polar orthorhombic HfO₂ (Pca2₁), F–Mg defect pair (F_O–Mg_Hf), charge 0, spin 1/2, on the O site with 3 Hf at a mean 2.10 Å, about C1 symmetry, nucleus: Hf with 7 O at 2.02 to 2.24 Å, 2.24 Å from the atom with the most spin by r2SCAN on HSE06 geometries (remark: this charge is never the stable one; the electron may be partly the host's own) -> Voronoi spin population of the atom -0.010 electrons
4H-SiC (P63mc), Be on C's site, 4H polytype, charge -1, spin 1/2, on the quasi-cubic site of C, about Cs symmetry, nucleus: Si with 3 C at 1.90 to 1.91 Å and 1 Be at 1.97 Å, 1.97 Å from the atom with the most spin, mean of 2 alike by r2SCAN on HSE06 geometries -> Voronoi spin population of the atom 0.003 electrons
Si, interstitial Cu, charge 0, spin 1/2, about Td symmetry, nucleus: Si with 4 Si at 2.36 Å, 7.09 Å from the atom with the most spin, mean of 4 alike by PBEsol on HSE06 geometries (remark: probably depends on the cell's size) -> Voronoi spin population of the atom 0.003 electrons
monoclinic ZrO₂, Te at the O position, charge -1, spin 1/2, on the O site with 3 Zr at a mean 2.09 Å, about C1 symmetry, nucleus: Te with 4 Zr at 2.60 to 2.93 Å and 5 O at 2.71 to 2.99 Å, part of the defect, 2.6 Å from the atom with the most spin by r2SCAN on HSE06 geometries -> Voronoi spin population of the atom 0.008 electrons